First-principles data

Within DFT-PBEsol, C₄Hf₂MoV [Pmmm] is found to have a calculated E_gap of 0.00 eV.